First-principles data

Within HSE06, CsIF (I4/mmm) is found to have a ΔHf of -1.87 eV per atom.
CdPbSe2 (P-4m2) was studied in PET-OMat-S (machine-learned potential), where its ΔHf equals -0.49 eV per atom.